Computed values

ZrNbFe₂Co₂Ga₂(111) surface [P-4m2] by r²SCAN+rVV10 => surface energy per unit area 2.55 J m⁻²